First-principles data

trigonal KNiAu<sub>3</sub>(CN)<sub>6</sub> (P312) was studied in HSE06, where its calculated energy gap equals 2.87 eV.
Within HSE06, orthorhombic NaH<sub>2</sub>SI (Pmma) is found to have a calculated energy gap of 4.94 eV.
Within r2SCAN+rVV10, monoclinic K<sub>2</sub>BiScSe<sub>4</sub> (P2/m) is found to have a calculated energy gap of 1.98 eV.
tundrite Na<sub>2</sub>Ce<sub>2</sub>TiSiO<sub>6</sub>(CO<sub>3</sub>)<sub>2</sub> was studied in HSE06, where its calculated energy gap equals 3.17 eV.
monoclinic La<sub>4</sub>SiAs<sub>2</sub>Se (P2/m) was studied in HSE06, where its calculated energy gap equals 0.00 eV.
Within HSE06, monoclinic Al<sub>2</sub>Se<sub>2</sub>BrCl (Cm) is found to have a calculated energy gap of 4.11 eV.
Within HSE06, monoclinic NbNi<sub>2</sub>S<sub>3</sub> (P2<sub>1</sub>/m) is found to have a calculated energy gap of 0.00 eV.
Within HSE06, trigonal Tl<sub>2</sub>AgAlCl<sub>6</sub> (P-3m1) is found to have a calculated energy gap of 4.62 eV.
Within r2SCAN+rVV10, monoclinic CoInTiTe<sub>3</sub> (P2<sub>1</sub>/m) is found to have a calculated energy gap of 0.13 eV.
orthorhombic BaSrMgS<sub>3</sub> (Pnma) was studied in HSE06, where its calculated energy gap equals 3.42 eV.
tetragonal LiLaSbH (P4/nmm) was studied in HSE06, where its calculated energy gap equals 0.39 eV.
Within HSE06, monoclinic Tl<sub>2</sub>Mg(SO<sub>4</sub>)<sub>2</sub>·6H<sub>2</sub>O (P2<sub>1</sub>/c) is found to have a calculated energy gap of 6.11 eV.
Within r2SCAN, CsAmW2O8 (C2/c) is found to have a calculated energy gap of 0.69 eV.
Within r2SCAN+rVV10, triclinic C<sub>11</sub>H<sub>17</sub>F<sub>3</sub>N<sub>2</sub>O<sub>2</sub> (P-1) is found to have a calculated energy gap of 3.24 eV.
Within HSE06, LaCuPuS4 (P-1) is found to have a calculated energy gap of 1.20 eV.
Within HSE06, K<sub>2</sub>Cu(SeO<sub>4</sub>)<sub>2</sub>·6H<sub>2</sub>O Tutton's salt is found to have a calculated energy gap of 4.60 eV.
Within HSE06, Hf2TiNi2Pd2P4 (Pm) is found to have a calculated energy gap of 0.00 eV.
Within HSE06, Ag2TcBr4F2 (P-1) is found to have a calculated energy gap of 2.29 eV.
double perovskite Ba<sub>2</sub>InTaO<sub>6</sub> was studied in HSE06, where its calculated energy gap equals 5.91 eV.
Within HSE06, orthorhombic Ac<sub>2</sub>MnCrO<sub>6</sub> (Cmmm) is found to have a calculated energy gap of 1.20 eV.
orthorhombic Mg<sub>2</sub>Ni<sub>4</sub>Si<sub>3</sub> (Cmce) was studied in r2SCAN, where its calculated energy gap equals 0.00 eV.
Within r2SCAN, orthorhombic TmAu<sub>3</sub> (Pmmn) (remark: 4f levels left out) is found to have a calculated energy gap of 0.00 eV.
monoclinic Tl<sub>3</sub>CaPu<sub>2</sub>Te<sub>6</sub> (C2/m) was studied in HSE06, where its calculated energy gap equals 0.00 eV.
Within HSE06, tetragonal RaGa<sub>2</sub>Te<sub>4</sub> (I422) is found to have a calculated energy gap of 1.27 eV.
monoclinic RbScGeTe<sub>3</sub> (P2<sub>1</sub>/m) was studied in r2SCAN+rVV10, where its calculated energy gap equals 0.93 eV.
RbK2TcO4 (I-42m) was studied in r2SCAN, where its calculated energy gap equals 0.93 eV.
Within HSE06, cubic NbNi<sub>3</sub>Se<sub>4</sub> (P-43m) is found to have a calculated energy gap of 1.65 eV.
Within HSE06, NH4AlF4 (P42/mbc) is found to have a calculated energy gap of 9.45 eV.
Sc2SeBr2 (R-3m) was studied in r2SCAN+rVV10, where its calculated energy gap equals 0.00 eV.
triclinic C<sub>18</sub>H<sub>22</sub>N<sub>4</sub>O<sub>4</sub> (P-1) was studied in HSE06, where its calculated energy gap equals 3.20 eV.
Within r2SCAN+rVV10, monoclinic C<sub>7</sub>H<sub>9</sub>NO (P2<sub>1</sub>/c) is found to have a calculated energy gap of 3.25 eV.
orthorhombic SrIn<sub>2</sub>Sn<sub>6</sub> (Cmmm) was studied in r2SCAN, where its calculated energy gap equals 0.00 eV.